compound	case	method	remark	static relative permittivity εr normal to c at constant strain	static dielectric constant along c at fixed strain
In-substituted wurtzite GaN (33.3% cation-site substitution)	(0001) film at 0% biaxial strain, one quasi-random Ga32In16N48 cell	LDA	not checked against measurements	11.00	12.15
wurtzite GaN with Y on 4.17% of the cation sites	stress-free, one quasi-random Ga46Y2N48 cell	LDA	not checked against measurements	10.02	11.14
wurtzite ZnO with Na on 4.17% of the cation sites and compensating vacancies on 2.08% of the O sites	stress-free, one quasi-random Zn46Na2O47 cell	r2SCAN	not checked against measurements	8.64	9.63
wurtzite Zn0.67Mg0.33O doped with Sn (2.08% of cation sites), charge-compensated by cation vacancies (2.08% of cation sites)	stress-free, one quasi-random Zn30Mg16SnO48 cell	HSE06	not checked against measurements	7.21	8.65
w-GaN with 50% Sc on the cation sublattice, ordered as complete columns parallel to c	stress-free, Ga24Sc24N48 cell	r2SCAN+rVV10	not checked against measurements	11.11	14.43
Sc-substituted wurtzite AlN (33.3% cation-site substitution)	(0001) film at -3% biaxial strain, one quasi-random Al32Sc16N48 cell	r2SCAN	not checked against measurements	9.21	11.19
wurtzite GaN with B on 8.33% of the cation sites	(0001) film at -2% biaxial strain, one quasi-random Ga44B4N48 cell	LDA	not checked against measurements	9.30	10.78
wurtzite GaN with Mg on 6.25% of the cation sites and compensating vacancies on 2.08% of the N sites	stress-free, one quasi-random Ga45Mg3N47 cell	PBEsol	not checked against measurements	10.29	11.54
Lu-substituted wurtzite AlN (16.7% cation-site substitution)	(0001) film at -2% biaxial strain, one quasi-random Al40Lu8N48 cell	PBEsol	not checked against measurements	8.91	10.67
wurtzite AlN co-doped with Zn (16.7% of cation sites) and Ti (16.7% of cation sites)	(0001) film at -2% biaxial strain, one quasi-random Al32Zn8Ti8N48 cell	r2SCAN+rVV10	not checked against measurements	9.63	11.46
wurtzite ZnO with Be on 8.33% of the cation sites	(0001) film at -3% biaxial strain, one quasi-random Zn44Be4O48 cell	PBEsol	not checked against measurements	9.21	9.92
Nd-substituted wurtzite GaN (16.7% cation-site substitution)	stress-free, one quasi-random Ga40Nd8N48 cell	r2SCAN	not checked against measurements	11.67	13.43
La-substituted wurtzite GaN (8.33% cation-site substitution)	(0001) film at -3% biaxial strain, one quasi-random Ga44La4N48 cell	r2SCAN	not checked against measurements	10.54	12.22
wurtzite GaN with Zn on 16.7% of the cation sites and Zr on 16.7% of the cation sites	(0001) film at -2% biaxial strain, one quasi-random Ga32Zn8Zr8N48 cell	LDA	not checked against measurements	11.36	14.04
wurtzite Zn0.67Mg0.33O doped with Ga (12.5% of cation sites), charge-compensated by cation vacancies (6.25% of cation sites)	stress-free, one quasi-random Zn23Mg16Ga6O48 cell	HSE06	not checked against measurements	6.98	9.40
wurtzite AlN with B on 4.17% of the cation sites	(0001) film at -1% biaxial strain, one quasi-random Al46B2N48 cell	PBEsol	not checked against measurements	8.27	9.75
wurtzite GaN co-doped with Ca (12.5% of cation sites) and Ti (12.5% of cation sites)	stress-free, one quasi-random Ga36Ca6Ti6N48 cell	PBEsol	not checked against measurements	11.94	13.74
Cd-substituted wurtzite ZnO (8.33% cation-site substitution)	stress-free, one quasi-random Zn44Cd4O48 cell	r2SCAN+rVV10	not checked against measurements	9.04	9.86
B-substituted wurtzite AlN (8.33% cation-site substitution)	stress-free, one quasi-random Al44B4N48 cell	r2SCAN	-	8.18	9.65
wurtzite Al0.75Sc0.25N with Ga on 50% of the cation sites	stress-free, one quasi-random Ga24Sc12Al12N48 cell	r2SCAN	-	9.99	12.25
wurtzite-phase AlN in which 4.17% vacancies on the cation sublattice are compensated by 4.17% vacancies on the nitrogen sublattice	stress-free, Al46N46 cell	HSE06	-	7.53	9.77
Y-substituted wurtzite Al0.83Sc0.17N (4.17% cation-site substitution)	stress-free, one quasi-random Al38Sc8Y2N48 cell	r2SCAN+rVV10	-	8.98	11.25
w-ZnO with 25% Mg on the cation sublattice, ordered as complete columns parallel to c	stress-free, Zn36Mg12O48 cell	PBEsol	not checked against measurements	8.39	9.34
La-substituted wurtzite AlN (33.3% cation-site substitution)	stress-free, one quasi-random Al32La16N48 cell	r2SCAN+rVV10	-	16.01	17.79